Formula & Space group & Case & Functional & Remark & Result \\
\hline
amorphous InGaZnO4 & - & O atom (bonded to 1 Ga and 2 Zn; 3.71 Å from the defect) at an O vacancy holding one H (charge -1; as H on metal; the missing O was bonded to 2 Ga and 1 Zn; nearest metals Ga at 1.6 Å, Zn at 1.6 Å, Ga at 1.9 Å, Zn at 3.6 Å and Ga at 3.8 Å) & LAK on r2SCAN geometries & such values missed their lab check; a learned potential made the glass; metals trap two of the electrons, and in HSE06 such forms are almost never as stable as charge +1; includes a lasting rearrangement of the glass & NQCC C_Q for ¹⁷O 5.76 MHz \\
gas-phase dissociative ionization e⁻ + InMe2(tBu) → InMe2 + tBu⁺ + 2 e⁻ & - & - & PBE0-D3(BJ)//ωB97X-D3(BJ) & not checked against measurements & minimum energy thermochemically required for the reaction at 0 K 8.76 eV \\
(2×2)-O/Ru(0001) (0.25 ML, hcp hollow) & - & F atom (bonded to Ru of the surface) of reacted NF3 (split into FN (on Ru) and 2 × F (on Ru)), coverage 0.99 per nm² & PBEsol ΔSCF on r2SCAN+rVV10 geometries & not checked against measurements; other products may be lower & ΔBE(F 1s) vs. F bonded to N in NF3(g) (adsorbate-free surface work function Φ added) -7.33 eV \\
dissociation of adsorbed CHCHN into adsorbed CCHN and H on the Al/Ni-terminated NiAl(110) surface & - & - & harmonic transition-state theory on rev-vdW-DF2 & this method missed its lab check on barriers & log10(k_1/s⁻¹), forward step, T = 200 °C 3.6; log10(k_1/s⁻¹), forward step, T = 300 °C 5.3; log10(k_1/s⁻¹), forward step, T = 400 °C 6.5; log₁₀(k_−1/s⁻¹), reverse step, per site with θ = 1 for each reacting adsorbate, T = 300 °C 8.6 \\
4H-SiC & P63mc & N migration by the vacancy mechanism, path: the lowest for long-range travel within one plane, on C's site, paired with a vacancy of C, charge +2 & DFT-r2SCAN & a rival form or path lies close; the pair may not be bound; the supercell may bias an open shell's anisotropy; not checked against measurements & lowest principal component of the activation elastic dipole tensor, transition state minus the orientation average of the ground state (positive if the crystal expands) -8.6 eV; second-largest eigenvalue of the migration dipole tensor P_sad − ⟨P_gs⟩, ground state averaged over its orientations, positive sign for dilation 0.9 eV; largest principal value of the saddle-point elastic dipole tensor relative to the orientationally averaged ground-state dipole tensor (positive for lattice expansion) 23.9 eV \\
TiO2 in the rutile structure & - & (110) film strained 50% of the way to the lattice of WO2, space group Imma, the ideal rutile cell's axes a ≤ b & DFT (LDA) & the same calculation in r2SCAN+rVV10 missed its lab check; r2SCAN+rVV10 missed a lab check of how strain shifts anatase's soft mode; undoped rutile TiO2 comes out much too soft & wavenumber of the soft transverse optical phonon polarised along a 126 cm-1; soft TO mode frequency for E ∥ b 126 cm-1; soft-mode frequency ω_s in the c direction 118 cm-1; ratio of the soft-mode dielectric strength to the ionic permittivity along a 0.15; Δε_soft/ε_ion along b 0.15; soft-mode share of the c-axis lattice permittivity 0.28 \\
α-cristobalite SiO2(101) slab bearing 4.9 single silanols (≡Si-OH) per square nanometer of surface & - & band of the Mo-Cl stretch of Cl bonded to Mo (mixed with the skeletal bend at Mo bonded to three Cl and two O; one mode per cell) at the reacting site after the step O-MoCl4* + H2O → O-MoCl3(OH)* + HCl (earlier: MoCl5 binds at O-H and loses Cl as HCl), 1.6 nm² cell & rev-vdW-DF2 & such values missed their lab check in r2SCAN+rVV10; the product may have lower forms; less sure, as it couples to atoms that were held & vibrational frequency in the harmonic approximation 404 cm-1 \\
surface reaction CH3N(CH3)CHO_ads → CH3N(CH3)CO_ads + H_ads on single-crystal Cu(111) & - & - & harmonic transition-state theory on rev-vdW-DF2 & this method missed its lab check on barriers & log10(k_1/s⁻¹), forward step, T = 200 °C 3.0; log10(k_1/s⁻¹), forward step, T = 300 °C 4.7; log10(k_1/s⁻¹), forward step, T = 400 °C 5.9; log₁₀(k_−1/s⁻¹), reverse step, per site with θ = 1 for each reacting adsorbate, T = 300 °C 7.3; log10 of the reaction probability per gas-surface collision at 300 °C -6.8 \\